DFT results

Task: estimate the HSE06 on r²SCAN+rVV10 geometries result for polar orthorhombic (Pca21) HfO2 with Sc on 12.5% of the cation sites and W on 6.25% of the cation sites (stress-free, one quasi-random Hf26Sc4W2O64 cell, uniform polarization reversal with the polar and spacer layers swapping roles) (remark: another path to the same state is lower).
Answer: calculated band gap (at the transition state) 4.20 eV